{"compound": "Sc2Se", "space_group": "P63/mmc", "system": "Cl substituting for Se, 1 in 8", "method": "PBEsol", "substitution energy [eV]": 0.06}
{"compound": "Nb2O5 (niobium pentoxide)", "space_group": "#2", "system": "gallium-on-niobium substitution (Ga_Nb), substituted fraction x = 1/8", "method": "r2SCAN+D3(BJ)", "remark": "doubtful: it includes the strain energy of another functional's geometry", "substitution energy [eV]": 7.36}
{"compound": "AgCuHgGeTe4", "space_group": "#82", "system": "sodium-on-mercury substitution (Na_Hg), substituted fraction x = 1/5", "method": "vdW-DF-C09", "remark": "doubtful: it includes the strain energy of another functional's geometry", "substitution energy [eV]": -0.73}
{"compound": "Ba3SrTa2O9", "space_group": "#164", "system": "nickel-on-tantalum substitution (Ni_Ta), substituted fraction x = 1/4", "method": "HSE06", "remark": "doubtful: it includes the strain energy of another functional's geometry", "substitution energy [eV]": 11.18}
{"compound": "Hf2Ti2CN3", "space_group": "#123", "system": "sulfur-on-carbon substitution (S_C), substituted fraction x = 1/4", "method": "MACE-MPA-0 (machine-learned potential)", "substitution energy [eV]": 0.35}
{"compound": "Cu4Sn3Bi", "space_group": "Pmm2", "system": "Cd substituting for Bi, 1 in 4", "method": "LDA", "remark": "doubtful: it includes the strain energy of another functional's geometry", "substitution energy [eV]": -0.16}
{"compound": "MgY2Rh4P3", "space_group": "#21", "system": "hafnium-on-yttrium substitution (Hf_Y), substituted fraction x = 1/6", "method": "HSE06", "substitution energy [eV]": 1.02}
{"compound": "ordered MoS1.5Se0.5", "space_group": "#160", "system": "phosphorus-on-selenium substitution (P_Se) (site 1 of 2), substituted fraction x = 1/6", "method": "HSE06+D3(BJ)", "remark": "doubtful: it includes the strain energy of another functional's geometry", "substitution energy [eV]": 1.44}
{"compound": "NiB4", "space_group": "R-3m", "system": "P substituting for B (7-fold site), 1 in 52", "method": "AM05", "remark": "doubtful: it includes the strain energy of another functional's geometry", "substitution energy [eV]": 1.68}
{"compound": "YSi2 (yttrium disilicide)", "space_group": "#191", "system": "calcium-on-yttrium substitution (Ca_Y), substituted fraction x = 1/8", "method": "SevenNet-0 (machine-learned potential)", "substitution energy [eV]": 0.60}
{"compound": "ordered Ta2.5Nb1.5CN", "space_group": "#156", "system": "vanadium-on-niobium substitution (site 1 of 3), substituted fraction x = 1/12", "method": "PBEsol", "substitution energy [eV]": 0.34}
{"compound": "Zr6VSb2", "space_group": "#157", "system": "lead-on-antimony substitution (Pb_Sb), substituted fraction x = 1/6", "method": "LDA", "remark": "doubtful: it includes the strain energy of another functional's geometry", "substitution energy [eV]": 1.15}
{"compound": "Sc2PbHfO6", "space_group": "#146", "system": "manganese-on-scandium substitution (Mn_Sc) (site 2 of 2), substituted fraction x = 1/8", "method": "r2SCAN", "remark": "doubtful", "substitution energy [eV]": 5.08}
{"compound": "scheelite-type potassium perruthenate", "system": "cesium-on-potassium substitution (Cs_K), substituted fraction x = 1/4", "method": "PBEsol", "substitution energy [eV]": 0.09}
{"compound": "HfSn2S6", "space_group": "P-3m1", "system": "As substituting for S (site 1 of 3), 1 in 24", "method": "HSE06+D3(BJ)", "remark": "doubtful: it includes the strain energy of another functional's geometry", "substitution energy [eV]": 2.46}
{"compound": "Cs2CdSnCl6", "space_group": "#225", "system": "iodine-on-chlorine substitution (I_Cl), substituted fraction x = 1/18", "method": "PBEsol", "substitution energy [eV]": 0.86}
{"compound": "Ir3PtCu4", "space_group": "#12", "system": "manganese-on-copper substitution (Mn_Cu) (next to 6 Cu and 6 Ir), substituted fraction x = 1/16", "method": "PBEsol", "substitution energy [eV]": -0.79}
{"compound": "Ba4Ca5", "space_group": "I4/mmm", "system": "Sr substituting for Ba, 1 in 12", "method": "PBEsol", "substitution energy [eV]": -0.03}
{"compound": "TaIr", "space_group": "Pmma", "system": "substitutional Bi impurity at the Ir site (site 2 of 2), 1 of 12 replaced", "method": "PBEsol", "substitution energy [eV]": 3.12}
{"compound": "Mg3Au2Zn4", "space_group": "#12", "system": "mercury-on-zinc substitution (Hg_Zn) (next to 2 Au, 6 Mg and 2 Zn), substituted fraction x = 1/16", "method": "HSE06", "remark": "doubtful: it includes the strain energy of another functional's geometry", "substitution energy [eV]": -0.04}
{"compound": "Rb2HgGeSe4", "space_group": "I-4", "system": "Sr substituting for Rb (8-fold site), 1 in 8", "method": "PBEsol", "substitution energy [eV]": -0.55}
{"compound": "Cs3MoO3F3", "space_group": "#146", "system": "tantalum-on-molybdenum substitution (Ta_Mo), substituted fraction x = 1/4", "method": "HSE06", "substitution energy [eV]": -0.58}
{"compound": "AsP3", "system": "lead-on-arsenic substitution (Pb_As) in a sheet, substituted fraction x = 1/12", "method": "r2SCAN", "remark": "doubtful", "substitution energy [eV]": 1.12}
{"compound": "Mg3Nb2O8", "space_group": "C2/m", "system": "F substituting for O (next to 1 Nb), 1 in 16", "method": "HSE06", "remark": "doubtful: it includes the strain energy of another functional's geometry", "substitution energy [eV]": 0.80}
{"compound": "monoclinic Ba2BiSbO6", "system": "germanium-on-bismuth substitution (Ge_Bi), substituted fraction x = 1/4", "method": "PBEsol", "substitution energy [eV]": 0.61}
{"compound": "Pd2In3", "space_group": "#164", "system": "manganese-on-palladium substitution (Mn_Pd), substituted fraction x = 1/12", "method": "r2SCAN+rVV10", "substitution energy [eV]": 1.43}
{"compound": "kusachiite (copper bismuth oxide)", "system": "selenium-on-oxygen substitution (Se_O), substituted fraction x = 1/16", "method": "SevenNet-l3i5 (machine-learned potential)", "remark": "not the ground state", "substitution energy [eV]": 2.55}
{"compound": "MgZnGaAl2", "space_group": "I4mm", "system": "Pb substituting for Mg, 1 in 5", "method": "HSE06", "substitution energy [eV]": 0.68}
{"compound": "LiCuGa2Se4", "space_group": "I-42m", "system": "Si substituting for Ga, 1 in 10", "method": "PET-MAD-S 1.6 (machine-learned potential)", "substitution energy [eV]": 1.34}
{"compound": "ordered Mg0.5Cd0.5S0.75Te0.25", "space_group": "#156", "system": "phosphorus-on-tellurium substitution (P_Te), substituted fraction x = 1/4", "method": "PBEsol", "substitution energy [eV]": 0.86}
{"compound": "Zn3Al", "space_group": "P4/mmm", "system": "Cu substituting for Zn (next to 4 Al and 8 Zn), 1 in 24", "method": "PBEsol", "remark": "doubtful", "substitution energy [eV]": -0.26}
{"compound": "TiV5", "space_group": "C2/m", "system": "Zr substituting for Ti, 1 in 4", "method": "HSE06", "substitution energy [eV]": 0.36}